Computed values

* ZrAuGe2 (P4/mmm): DFT-HSE06 lowest q = 0 optical phonon frequency ν_opt (minus sign if imaginary) 71.16 cm-1
* SnPb3STe3 (R3m), +2% strain along the [0001] axis, no transverse cell relaxation: PET-OMAD-S (machine-learned potential) lowest q = 0 optical phonon frequency ν_opt (minus sign if imaginary) 28.59 cm-1